According to detailed balance with unit sticking on rev-vdW-DF2, CH2CHCCH* on tetragonal MoSi2(110) (Mo/Si termination) (remark: this method missed its lab check on binding energies) has a log10 of the desorption rate constant in s⁻¹ at 200 °C of -15.7, a log10 of the desorption rate constant in s⁻¹ at 300 °C of -9.5 and a log10 of the desorption rate constant in s⁻¹ at 400 °C of -5.2.
At the detailed balance with unit sticking on r2SCAN+rVV10//rev-vdW-DF2 level, MoO2F2 adsorbed on Mo(111) (remark: the same calculation in rev-vdW-DF2 missed its lab check on binding energies) shows a log10 of the desorption rate constant in s⁻¹ at 200 °C of -46.9, a log10 of the desorption rate constant in s⁻¹ at 300 °C of -35.6 and a log10 of the desorption rate constant in s⁻¹ at 400 °C of -27.6.
At the detailed balance with unit sticking on rev-vdW-DF2 level, SiBr3CH3 on the Si-terminated (111) surface of C54-phase TiSi2 (remark: this method missed its lab check on binding energies) shows a log10 of the desorption rate constant in s⁻¹ at 200 °C of 12.5, a log10 of the desorption rate constant in s⁻¹ at 300 °C of 13.2 and a log10 of the desorption rate constant in s⁻¹ at 400 °C of 13.6.
According to detailed balance with unit sticking on rev-vdW-DF2, CH3CHNCH3 adsorbed on Al/Rh-terminated RhAl(110) (remark: this method missed its lab check on binding energies) has a log10 of the desorption rate constant in s⁻¹ at 200 °C of 6.8, a log10 of the desorption rate constant in s⁻¹ at 300 °C of 8.8 and a log10 of the desorption rate constant in s⁻¹ at 400 °C of 10.1.
At the detailed balance with unit sticking on optB88-vdW//rev-vdW-DF2 level, CH3CHCH2 on the Al/Sc-terminated (111) surface of Al3Sc (remark: the same calculation in rev-vdW-DF2 missed its lab check on binding energies) shows a log10 of the desorption rate constant in s⁻¹ at 200 °C of 8.9, a log10 of the desorption rate constant in s⁻¹ at 300 °C of 10.4 and a log10 of the desorption rate constant in s⁻¹ at 400 °C of 11.4.
At the detailed balance with unit sticking on RPBE//rev-vdW-DF2 level, Ru(dmpd)2 adsorbed on Ru(10-15) (dmpd: 2,4-dimethylpentadienyl) (remark: the same calculation in rev-vdW-DF2 missed its lab check on binding energies; some starts fell apart, so it may be short-lived) shows a log10 of the desorption rate constant in s⁻¹ at 200 °C of 2.8, a log10 of the desorption rate constant in s⁻¹ at 300 °C of 5.5 and a log10 of the desorption rate constant in s⁻¹ at 400 °C of 7.3.
According to detailed balance with unit sticking on rev-vdW-DF2, adsorbed CH3CHCH2 on Si-terminated TaSi2(10-12) (remark: this method missed its lab check on binding energies) has a log10 of the desorption rate constant in s⁻¹ at 200 °C of 7.6, a log10 of the desorption rate constant in s⁻¹ at 300 °C of 9.4 and a log10 of the desorption rate constant in s⁻¹ at 400 °C of 10.6.
According to detailed balance with unit sticking on rev-vdW-DF2, HCHO on the Co/Si-terminated (110) surface of CoSi2 (remark: this method missed its lab check on binding energies) has a log10 of the desorption rate constant in s⁻¹ at 200 °C of -2.6, a log10 of the desorption rate constant in s⁻¹ at 300 °C of 0.8 and a log10 of the desorption rate constant in s⁻¹ at 400 °C of 3.2.
At the detailed balance with unit sticking on RPBE//rev-vdW-DF2 level, CH3NCH2 on the Al/Ir-terminated (110) surface of IrAl (remark: the same calculation in rev-vdW-DF2 missed its lab check on binding energies) shows a log10 of the desorption rate constant in s⁻¹ at 200 °C of 12.2, a log10 of the desorption rate constant in s⁻¹ at 300 °C of 13.2 and a log10 of the desorption rate constant in s⁻¹ at 400 °C of 13.9.
At the detailed balance with unit sticking on r2SCAN+rVV10//rev-vdW-DF2 level, Al(CH3)3 adsorbed on Al/Ni-terminated NiAl(110) (remark: the same calculation in rev-vdW-DF2 missed its lab check on binding energies) shows a log10 of the desorption rate constant in s⁻¹ at 200 °C of 6.8, a log10 of the desorption rate constant in s⁻¹ at 300 °C of 8.6 and a log10 of the desorption rate constant in s⁻¹ at 400 °C of 9.9.
At the detailed balance with unit sticking on r2SCAN+rVV10//rev-vdW-DF2 level, the SiH3N(C(CH3)(NCH3))(CH3) adsorbate on Si-terminated NiSi2(111) (remark: the same calculation in rev-vdW-DF2 missed its lab check on binding energies) shows a log10 of the desorption rate constant in s⁻¹ at 200 °C of 6.9, a log10 of the desorption rate constant in s⁻¹ at 300 °C of 9.0 and a log10 of the desorption rate constant in s⁻¹ at 400 °C of 10.4.
At the detailed balance with unit sticking on r2SCAN+rVV10//rev-vdW-DF2 level, Ir(111) with adsorbed SiCl3CH3 (remark: the same calculation in rev-vdW-DF2 missed its lab check on binding energies) shows a log10 of the desorption rate constant in s⁻¹ at 200 °C of 9.1, a log10 of the desorption rate constant in s⁻¹ at 300 °C of 10.2 and a log10 of the desorption rate constant in s⁻¹ at 400 °C of 11.0.